DFT results

antifluorite dilithium sulfide, (110) facet, t_film = 4.0 Å by HSE06@PBE => ionization potential 5.95 eV
Pd2Ni2AuIn5 (Pm) by PW91 (remark: doubtful: it includes the strain energy of another functional's geometry) => formation energy -0.26 eV/atom